formula  system  functional  remark  lowest principal elastic dipole moment at charge 0 (positive sign: defect expands the lattice) [eV]  intermediate principal elastic dipole component, charge 0 (sign convention: positive = expansive) [eV]  largest eigenvalue of the defect force-dipole tensor at charge 0 (positive when the defect expands the lattice) [eV]
ferroelectric orthorhombic HfO₂  La dopant on a Hf site next to a N dopant on an O site (La_{Hf}–N_{O}), in its lowest form at each charge  r2SCAN  not checked against measurements  13.8  16.5  29.4